optB88-vdW//rev-vdW-DF2 run on reaction ZrBr4(g) + 3 Al(CH3)3(g) → ZrAl3(s) + 5/2 C2H6(g) + 4 CH3Br(g) (remark: this method missed its lab check, putting depositions too far uphill) finished: ΔE_el for the reaction = 3.09 eV, free energy change of the reaction at 200 °C, 1 bar of each gas = 2.84 eV, free energy change of the reaction at 300 °C, 1 bar of each gas = 2.74 eV, free energy change of the reaction at 400 °C, 1 bar of each gas = 2.66 eV